formula  symmetry  system  functional  volume [Å³/atom]
Ag1 Lu2 Tl1  Fm-3m, cubic  at 6 GPa  optB88-vdW  22.3